At the DFT-LDA level, AuBaScTe3 (P21/m) shows a computed band gap of 0.0 eV.

At the DD-r2SCANH level, BaCu2HfTe4 (I222) shows a computed band gap of 2.1 eV.

At the HSE06+D3 level, AlAsGeSe (P3m1) shows a computed band gap of 1.5 eV.

According to HSE06 hybrid DFT, cubic perovskite O3SiSr (uniaxial strain ∥ [110]: +3%, transverse dimensions constant) has a computed band gap of 4.1 eV.

At the rSCAN level, H6HfK2 (P-62m) shows a computed band gap of 4.2 eV.

At the r2SCAN meta-GGA level, Ba2LaO6Ta (C2/m) (P = 5 GPa) shows a computed band gap of 4.2 eV.

At the optB88-vdW level, MoS4V (Pm) (cell parameters taken from ZrMoS4) shows a computed band gap of 0.0 eV.

According to B3PW91, GeMg2O4 (Imma) has a computed band gap of 5.2 eV. As measured, GeMg2O4 (spinel, Fd-3m) has an optical gap of 5.1 eV (film, spectroscopic ellipsometry).